Simulation summary

Crystal, Symmetry, Theory, Lightness in the CIE L*a*b* color space, CIELAB a*, CIELAB b*, C*
CrCo2InC, P4/mmm, r2SCAN, 74, -1, 7, 7
Rb7Au5H2, Immm, r2SCAN, 29, 3, -24, 25
Y2ZrZn6, P6/mmm, r2SCAN, 75, 4, 11, 12
BaAuZn2Ga, Imm2, r2SCAN, 84, 3, 2, 4